When Rb2TiSb2 (space group Ibam) is calculated with DFT (PBEsol), the arithmetic mean of the Voigt and Reuss shear moduli is 6.47 GPa, the VRH Young's modulus is 17.28 GPa, the isotropic Poisson ratio (VRH) is 0.335, the isotropic aggregate V_P is 2.590 km s⁻¹, the transverse elastic wave velocity in the polycrystal is 1.289 km s⁻¹ and the Θ_D (elastic) is 126.5 K. When Sc3RhAu2 (space group P4/mmm, #123) is calculated with DFT (PBEsol), the arithmetic mean of the Voigt and Reuss shear moduli is 36.44 GPa, the VRH Young's modulus is 99.79 GPa, the elastic stiffness constant C11 is 151.6 GPa, the elastic stiffness constant C12 is 119.2 GPa, the elastic stiffness constant C13 is 106.9 GPa and the elastic stiffness constant C33 is 176.8 GPa. We ran DFT (PBEsol) on ordered VCoSi0.75Ge0.25 (space group P-43m, #215) and found that its arithmetic mean of the Voigt and Reuss shear moduli is 108.1 GPa, its VRH Young's modulus is 276.1 GPa, its highest Gamma-point phonon wavenumber of the calculated cell is 405.1 cm⁻¹, its formation energy referenced to the F-43m phases of VCoSi and VCoGe is 0.513 meV/atom, its isotropic Poisson ratio (VRH) is 0.277 and its isotropic aggregate V_P is 7.428 km s⁻¹. When Si8SeS3 (space group Cm) is calculated with r2SCAN+rVV10, the arithmetic mean of the Voigt and Reuss shear moduli is 28.92 GPa, the VRH Young's modulus is 69.92 GPa, the formation energy referenced to the Cmcm phases of Si2Se and Si2S is 0.279 meV/atom and the isotropic Poisson ratio (VRH) is 0.209. We ran SevenNet-0 (machine-learned potential) on Mn3FeIr12 (space group Im-3m, #229) and found that its arithmetic mean of the Voigt and Reuss shear moduli is 70.98 GPa, its VRH Young's modulus is 196.1 GPa, its highest Gamma-point phonon wavenumber of the calculated cell is 200.9 cm⁻¹, its isotropic Poisson ratio (VRH) is 0.382, its isotropic aggregate V_P is 4.433 km s⁻¹ and its transverse elastic wave velocity in the polycrystal is 1.940 km s⁻¹. When TiSiC2 (space group P-4m2) is calculated with MACE-MPA-0 (machine-learned potential), the arithmetic mean of the Voigt and Reuss shear moduli is 44.18 GPa, the VRH Young's modulus is 121.3 GPa, the elastic stiffness constant C11 is 272.6 GPa, the elastic stiffness constant C12 is 73.17 GPa, the elastic stiffness constant C13 is 135.2 GPa and the elastic stiffness constant C33 is 202.0 GPa. We ran MACE-MPA-0+D3(BJ) (machine-learned potential) on ordered CuSbSe0.5S0.5Te (space group P2/m, #10) and found that its arithmetic mean of the Voigt and Reuss shear moduli is 11.92 GPa, its VRH Young's modulus is 32.75 GPa, its highest Gamma-point phonon wavenumber of the calculated cell is 215.5 cm⁻¹, its formation energy referenced to the R-3m phases of CuSbSeTe and CuSbSTe is -1.865 meV/atom and its isotropic Poisson ratio (VRH) is 0.373. When wurtzite indium arsenide (space group P63mc, #186) is calculated with DFT (PBEsol), the arithmetic mean of the Voigt and Reuss shear moduli is 25.38 GPa, the VRH Young's modulus is 66.09 GPa, the elastic stiffness constant C11 is 92.08 GPa, the elastic stiffness constant C12 is 41.98 GPa, the elastic stiffness constant C13 is 31.01 GPa and the elastic stiffness constant C33 is 108.0 GPa. Experiment gives InAs (F-43m) a shear modulus of 28 GPa and a Young's modulus of 76 GPa (polycrystal).